r2SCAN+rVV10//rev-vdW-DF2 predicts that Si2H6 decomposition (Si2H6* → 2 SiH3*) on Si-terminated CoSi2(111) predosed with 6.3 CH2CHCH2 per nm² (supercell area of 1.12 nm²) (remark: the same calculation in rev-vdW-DF2 missed its lab check on clean surfaces' barriers; the surface itself rearranges; the layer rearranges into a higher form than its reference, and a lower one may exist; the search may have missed a lower arrangement of the layer; no saddle, and the path may rise further) has an energy of the proposed path's top above the separately adsorbed products of 1.99 eV.
RPBE//rev-vdW-DF2 predicts that the reaction H2O2* → 2 OH* on Mo(110) precovered with 12.5 CO per nm² (1.12 nm² cell) (remark: no saddle was found on the path) has an energy of the proposed path's top above the separately adsorbed products of 4.22 eV.
r2SCAN+rVV10//rev-vdW-DF2 gives the SiH2Cl2* → SiHCl2* + H* step on CsCl-type RuSi(110) with Ru/Si termination and 16.5 Ru atoms nm⁻² of precoverage (supercell area of 0.97 nm²) (remark: the same calculation in rev-vdW-DF2 missed its lab check on clean surfaces' barriers; the surface itself rearranges; the program warned about an electronic state; an adsorbed state may be short-lived; no saddle was found on the path; further bonds break past the saddle) an energy of the proposed path's top above the separately adsorbed products of 2.66 eV.
r2SCAN+rVV10//rev-vdW-DF2 predicts that Al(CH3)3* dissociation to Al(CH3)2* and CH3* on Al–Co-terminated CoAl(110) with an adlayer of 14.3 Al atoms nm⁻² (supercell area of 0.91 nm²) (remark: the same calculation in rev-vdW-DF2 missed its lab check on clean surfaces' barriers; an adsorbed state may be short-lived; no saddle, as the path falls straight to the products; the slab's lower magnetic state isn't used; DFT didn't follow the whole path; the top lies below the separated reactants or products) has an energy of the proposed path's top above the separately adsorbed products of 0.19 eV.
RPBE//rev-vdW-DF2 predicts that O3* decomposition to O2* + O* over Ir(111) in the presence of coadsorbed ethylcyclopentadienyl (EtCp) at 1.2 nm⁻² (supercell area of 1.61 nm²) (remark: no saddle, as the path falls straight to the products) has an energy of the proposed path's top above the separately adsorbed products of 2.00 eV and an energy of the proposed path's top relative to the gas-phase reactant of -1.85 eV.
RPBE//rev-vdW-DF2 gives H loss from SiH3CH3* to give SiH2CH3* and H* on the Si-terminated (110) facet of Mo3Si already carrying 17.7 Mo adatoms per nm² (supercell area of 1.35 nm²) (remark: an adsorbed state may be short-lived; no saddle, as the path falls straight to the products; a reactant or product has no intact minimum; further bonds break past the saddle) an energy of the proposed path's top above the separately adsorbed products of 1.85 eV.